NbLa2AsO8 [I-4m2]
functional: r2SCAN+rVV10
energy of mixing from LaNbO4 and LaAsO4 in the I41/amd structure: 1.086 meV/atom